Pt3 cluster on Ru(0001), energetically best arrangement flat on the substrate by r2SCAN+rVV10 → d_min(Pt-Pt) in the cluster 2.60 angstrom, min. distance to a surface ruthenium atom 2.51 angstrom, Σq_Bader over the cluster atoms -0.97 e, Hirshfeld-partitioned net spin moment on the supported cluster 0.0 μ_B, adhesion energy of the cluster to the support, without cluster relaxation energy (positive = attractive) 12.01 eV